Computed values

* ordered K<sub>4</sub>Zn<sub>0.5</sub>Hg<sub>0.5</sub>PAs (space group Pm): DFT (PBEsol) mean separation ⟨d⟩ between mercury and its 2 closest neighbors 2.431 Å, mean separation ⟨d⟩ between zinc and its 2 closest neighbors 2.251 Å
* Ni3Bi4 (space group C2/m), (001) surface, 10.9 Å film: r2SCAN+rVV10 vacuum work function 4.20 eV
* Sb<sub>4</sub>AsPS<sub>4</sub> (space group Cm): PET-OMAD-S (machine-learned potential) atomic volume 22.9 Å3/atom
* PtCoCu4Ni2 (space group P4/mmm): revPBE net magnetization 0.33 μ_B/atom
* ordered Sn<sub>0.5</sub>Ge<sub>0.5</sub>Bi<sub>2</sub>Te<sub>4</sub> (space group C2/m), 2D form, 2L: rev-vdW-DF2 VBM depth below vacuum 5.09 eV
* ZrTaB2 (space group R-3m), neutral Zr-on-Ta antisite, 28-atom cell, from the pure elements: PET-OMat-S (machine-learned potential) formation enthalpy 0.77 eV
* SnGeN2 (space group Ima2): DFT (r2SCAN) length of lattice vector a 5.663 Å, b 7.734 Å, cell parameter along the c axis 5.093 Å, theoretical density 6.532 g/cm³, average nearest-neighbor distance 1.954 Å, shortest interatomic contact 1.828 Å
* ordered AlSe<sub>0.5</sub>S<sub>0.5</sub> (space group R3m), neutral selenium on the sulfur site (Se<sub>S</sub>) (site 2 of 2), simulation box of 32 atoms: PBE+D3(BJ) average outward displacement of the defect's nearest neighbors 0.045 Å, maximum change in position of a host atom 0.046 Å